Computed values

hexagonal In2PBr in P-6m2 | rev-vdW-DF2 | heat of formation: -0.21 eV/atom
trigonal Nb2S2SeTe in P3m1 | rev-vdW-DF2 | heat of formation: -0.92 eV/atom
rhombohedral Fe2CO in R-3m | r²SCAN (remark: doubtful: it includes the strain energy of another functional's geometry) | heat of formation: -0.23 eV/atom
hexagonal indium gallium sulfide InGaS3 in P6_3/mmc | GGA-PBEsol | heat of formation: -0.53 eV/atom
orthorhombic calcium iron tungsten oxide Ca4Fe6WO16 in Fmm2 | PBE+U | heat of formation: -2.25 eV/atom
trigonal potassium indium bromide KInBr2 in P-3m1 | r²SCAN | heat of formation: -1.42 eV/atom
monoclinic In4Ga4P5As3 in Cm, Cm order with 58% unlike pairs | PET-MAD-S 1.6 (machine-learned potential) | heat of formation: -0.41 eV/atom
tetragonal Cu2ClF in P4/mmm | r²SCAN | heat of formation: -0.69 eV/atom